[r²SCAN] ZrZn₅ (Cmmm): mean Bader atomic volume of zirconium = 15.0 Å³, mean Bader atomic volume of zinc = 15.8 Å³
[r²SCAN] EuOsO4 (P-1): mean Bader atomic volume of europium = 15.5 Å³, mean Bader atomic volume of osmium = 10.7 Å³, mean Bader atomic volume of oxygen = 12.5 Å³
[r²SCAN+U] Fe₃W(PO₄)₆ (R3): mean Bader atomic volume of iron = 7.2 Å³, mean Bader atomic volume of tungsten = 8.4 Å³, mean Bader atomic volume of phosphorus = 2.8 Å³, mean Bader atomic volume of oxygen = 16.1 Å³
[r²SCAN] TiPd4Au5 (P-1): mean Bader atomic volume of titanium = 9.8 Å³, mean Bader atomic volume of palladium = 15.8 Å³, mean Bader atomic volume of gold = 17.7 Å³
[r²SCAN] Ba₆PdAgAu₂ (R3): mean Bader atomic volume of barium = 40.1 Å³, mean Bader atomic volume of palladium = 46.5 Å³, mean Bader atomic volume of silver = 50.6 Å³, mean Bader atomic volume of gold = 50.2 Å³
[r²SCAN+rVV10] Sr₃BiP (P2₁/c): mean Bader atomic volume of strontium = 22.7 Å³, mean Bader atomic volume of bismuth = 60.4 Å³, mean Bader atomic volume of phosphorus = 45.6 Å³
[r²SCAN] La₂Pd₄Sn₃ (Cmce): mean Bader atomic volume of lanthanum = 22.3 Å³, mean Bader atomic volume of palladium = 21.4 Å³, mean Bader atomic volume of tin = 21.9 Å³
[r²SCAN+U] LiAc₂WO₆ (P2₁/c): mean Bader atomic volume of lithium = 3.0 Å³, mean Bader atomic volume of actinium = 20.4 Å³, mean Bader atomic volume of tungsten = 9.2 Å³, mean Bader atomic volume of oxygen = 13.2 Å³
[r²SCAN] La₂Rh₃AlSi₄ (P-4m2): mean Bader atomic volume of lanthanum = 20.2 Å³, mean Bader atomic volume of rhodium = 20.9 Å³, mean Bader atomic volume of aluminum = 8.2 Å³, mean Bader atomic volume of silicon = 17.1 Å³
[r²SCAN] Ti₂Pd₂Zn (P4/mbm): mean Bader atomic volume of titanium = 10.4 Å³, mean Bader atomic volume of palladium = 20.8 Å³, mean Bader atomic volume of zinc = 17.2 Å³
[r²SCAN] Ba₂AgZn₃ (Cm): mean Bader atomic volume of barium = 28.4 Å³, mean Bader atomic volume of silver = 28.4 Å³, mean Bader atomic volume of zinc = 24.4 Å³
[r²SCAN+rVV10] ottemannite Sn₂S₃ (Pnma): mean Bader atomic volume of tin = 19.5 Å³, mean Bader atomic volume of sulfur = 26.6 Å³
[r²SCAN] CuPdSe₄ (P2/c): mean Bader atomic volume of copper = 12.8 Å³, mean Bader atomic volume of palladium = 18.0 Å³, mean Bader atomic volume of selenium = 23.1 Å³
[r²SCAN] W₃Ir₅ (Cmmm): mean Bader atomic volume of tungsten = 12.7 Å³, mean Bader atomic volume of iridium = 15.9 Å³
[r²SCAN+U] NiPO4 (C2): mean Bader atomic volume of nickel = 10.1 Å³, mean Bader atomic volume of phosphorus = 2.7 Å³, mean Bader atomic volume of oxygen = 15.3 Å³
[r²SCAN] RhIr2B2 (P21/m): mean Bader atomic volume of rhodium = 14.9 Å³, mean Bader atomic volume of iridium = 15.1 Å³, mean Bader atomic volume of boron = 6.0 Å³
[r²SCAN] Zr₅SiSb₂ (I4/mcm): mean Bader atomic volume of zirconium = 17.2 Å³, mean Bader atomic volume of silicon = 21.6 Å³, mean Bader atomic volume of antimony = 30.1 Å³
[r²SCAN+U] SrCoF₅ (C2/c): mean Bader atomic volume of strontium = 17.0 Å³, mean Bader atomic volume of cobalt = 7.3 Å³, mean Bader atomic volume of fluorine = 16.5 Å³
[r²SCAN] Ti₆AuSb (Pm-3): mean Bader atomic volume of titanium = 13.3 Å³, mean Bader atomic volume of gold = 28.1 Å³, mean Bader atomic volume of antimony = 28.0 Å³
[r²SCAN] AuSbF₆ (P-1): mean Bader atomic volume of gold = 29.0 Å³, mean Bader atomic volume of antimony = 8.3 Å³, mean Bader atomic volume of fluorine = 15.3 Å³
[r²SCAN] Zr₆CoPd₂ (P-62m): mean Bader atomic volume of zirconium = 17.6 Å³, mean Bader atomic volume of cobalt = 19.9 Å³, mean Bader atomic volume of palladium = 25.6 Å³
[r²SCAN] LaMnAlGe₂ (I-4m2): mean Bader atomic volume of lanthanum = 22.5 Å³, mean Bader atomic volume of manganese = 14.9 Å³, mean Bader atomic volume of aluminum = 9.9 Å³, mean Bader atomic volume of germanium = 26.0 Å³
[r²SCAN+rVV10] (NH4)2SO4 (Pna21): mean Bader atomic volume of nitrogen = 15.2 Å³, mean Bader atomic volume of hydrogen = 2.5 Å³, mean Bader atomic volume of sulfur = 3.5 Å³, mean Bader atomic volume of oxygen = 16.6 Å³
[r²SCAN] Ti4VBi2 (I4/mcm): mean Bader atomic volume of titanium = 13.2 Å³, mean Bader atomic volume of vanadium = 19.0 Å³, mean Bader atomic volume of bismuth = 35.8 Å³